DFT results

Formula	Symmetry	Case	Theory	Remark	Mean atomic volume [Å³/atom]
Cu2Bi2O2SSe	P4mm, No. 99	-	MACE-MPA-0+D3(BJ) (machine-learned potential)	-	16.4
Mg3Al2P4	C2/c, No. 15	pressure: 3 GPa	HSE06	-	18.8
RuMo4Ni	P3m1	-	SevenNet-0 (machine-learned potential)	-	14.9
ordered PbGe0.75Sn0.25	Amm2, No. 38	pressure: 1 GPa	PBEsol	-	32.2
CaLaY2Te4	P2/m, No. 10	-	r2SCAN	-	31.2
WMoRu5Ag	Amm2, No. 38	+2.4% biaxial strain parallel to (001)	r2SCAN	-	14.8
Hf3VFe4	P4/mmm, No. 123	-	r2SCAN	doubtful	15.0
Ta7Mo	R-3m, No. 166	+2.4% [1-100] uniaxial strain	PET-OMat-S (machine-learned potential)	-	18.0
C10H10Br6IN2P	C2/m, No. 12	pressure: 1 GPa	HSE06+D3	-	15.2
Zn4TeSSe2	Pm, No. 6	46% unlike-species pairs, Pm ordering	PBEsol	-	22.8
BaZrAs2	P63/mmc	-	r2SCAN	-	26.8
ScGe3O6H3	R3m, No. 160	-	MACE-MPA-0 (machine-learned potential)	-	14.1
CaLaIn4	F-43m, No. 216	-	MACE-MPA-0 (machine-learned potential)	-	27.7
Y3Mn4Ge4	Immm, No. 71	-	PBEsol	-	17.2
Ir4Cu5Al3	P3m1, No. 156	-	r2SCAN	-	13.2
Ni5Cu7	Cmmm, No. 65	-	EAM (force field)	-	11.4